Calculated properties

According to DFT-PBEsol, the Cu_Si substitutional defect at the (112) symmetric [1$\bar{1}$0]-tilt grain boundary in C11b MoSi$_2$ (one solute per 0.82 nm² of boundary area) (remark: not checked against measurements) has a segregation energy from a substitutional site in bulk MoSi2 (negative if bound) (most stable site) of -0.63 eV.